Calculated properties

otherwise H-saturated Ge(110) surface, band of the Ge-Si stretch of SiH3 bonded to Ge (one mode per cell) at the reacting site before the step SiH3* → SiH* + H2(g) (at two bonded surface atoms (Ge-SiH3 and Ge-H)), simulation cell of 1.4 nm² by DFT (PBEsol) → ν̃_harm 332 cm⁻¹